Computed values

We ran LDA on Ni2 Rh1 Ta1 (P4/mmm, #123) (remark: without LO-TO splitting) and found that its highest optical phonon frequency at Γ is 265 cm⁻¹.

We ran HISS on Ti2RuNiAl2 (P-6m2) and found that its calculated electronic band gap is 0.0 eV.

When C2 N1 Ti3 (P$\bar{3}$m1, #164) (uniaxial strain ∥ [1$\bar{1}$00]: +2.4%) is calculated with SevenNet-l3i5 (machine-learned potential), the average volume per atom is 10 Å3/atom.

When Ba1 Cd1 F4 (Cmc2$_{1}$, #36) is calculated with r²SCAN+D3(BJ)-ATM, the m$_{e}$* is 0.59 m_0.

When Lu1 Si1 (Cmcm, #63) is calculated with PBEsol, the lowest q = 0 optical phonon frequency ν$_{opt}$ (minus sign if imaginary) is 109.9 cm⁻¹.

When stannite Cu$_{2}$CdSiTe$_{4}$ (I$\bar{4}$2m, #121) (uniaxial strain ∥ [100]: -3%) is calculated with PBEsol, the average volume per atom is 27 Å3/atom.

When CdFe2SiP (I4mm) is calculated with r2SCAN, the average volume per atom is 14 Å3/atom.

We ran SCAN+rVV10 on I2 K2 Li1 O1 Rb1 (I4mm, #107) and found that its calculated lowest direct band-gap energy E$_{dir}$ is 2.258 eV.

When Li1 Rh1 S2 (P$\bar{3}$m1, #164) is calculated with PBEsol, the second-order elastic constant C$_{13}$ is 41.21 GPa, the second-order elastic constant C$_{33}$ is 86.15 GPa, the second-order elastic constant C$_{44}$ is 32.36 GPa, the ν$_{H}$ is 0.269, the longitudinal acoustic velocity (polycrystalline average) is 5.251 km s⁻¹ and the v$_{t}$ (polycrystal) is 2.950 km s⁻¹.

When Al1 F6 Hg1 Rb1 (P312, #149) (same cell size and shape as RbHgGaF$_{6}$) is calculated with HISS+SOC, the lowest q = 0 optical phonon frequency ν$_{opt}$ (minus sign if imaginary) is 62.01 cm⁻¹.

We ran r2SCAN on Hg1 S1 Te3 Zn3 (P3m1, #156) ((10$\bar{1}$0) in-plane biaxial strain of +2.4%) and found that its calculated electronic band gap is 0.0 eV.

When Cl2 F4 K1 Pd1 Rb2 (I4/m, #87) is calculated with PET-MAD-S 1.6 (machine-learned potential), the formation energy is -2.1 eV atom⁻¹.

We ran MACE-MPA-0 (machine-learned potential) on Pd2CuZn5 (I4/mmm) and found that its bulk modulus B is 114 GPa.

We ran WC on B2 C1 Cu2 La1 (I4/mmm, #139) (same cell size and shape as LaIr$_{2}$B$_{2}$C) and found that its density of states within about 0.2 eV of the Fermi energy is 0.455 states/eV per atom.

When Mo5 Ta3 (P4/mmm, #123) is calculated with r2SCAN, the formation energy is -0.2 eV atom⁻¹.

When Ba4 Ca2 Hf1 O8 (I4/mmm, #139) is calculated with HSE06, the formation energy is -2.8 eV atom⁻¹.

When Al1 Ba2 Mg3 (R$\bar{3}$m, #166) is calculated with HSEsol, the bulk modulus B is 27 GPa.

When In1 S3 Sb1 (Cmc2$_{1}$, #36) is calculated with rVV10, the cell length a is 3.851 Å, the b-axis lattice constant is 19.00 Å, the lattice constant c is 6.767 Å, the mass per unit volume is 4.464 g/cm3 and the average nearest-neighbor distance is 2.640 Å.

We ran r2SCAN on Ag2 Ba1 Ga3 (P6/mmm, #191) and found that its ρ$_{ph}$(300 K) in the ab plane is 27.47 micro-ohm cm, its c-axis electron-phonon resistivity at 300 K is 19.83 micro-ohm cm, its λ$_{ep}$ is 0.725 and its electronic mean free path ℓ at 300 K is 5.839 nm.

When NaAlS2 (I-42d) is calculated with PBEsol, the m$_{e}$* is 0.28 m_0.

We ran PET-MAD-S 1.6 (machine-learned potential) on Ba1 Ga2 S1 Se1 Te2 (Ama2, #40) and found that its bulk modulus B is 27 GPa.

When Ba3 Mg1 O4 (Pm$\bar{3}$m, #221) is calculated with rigid-ion Morse (force field), the average volume per atom is 19 Å3/atom.

When Fe2In3 (P-3m1) is calculated with PBEsol (remark: without LO-TO splitting), the highest optical phonon frequency at Γ is 244 cm⁻¹.

We ran r2SCAN on Ca3 F8 Pb1 (Pm$\bar{3}$m, #221) ((001) in-plane biaxial strain of +0.8%) and found that its energy difference ΔE with respect to the unstrained lattice is 0.951 meV/atom and its direction-averaged in-plane stress σ$_{ip}$ (positive for tension) is 1.313 GPa.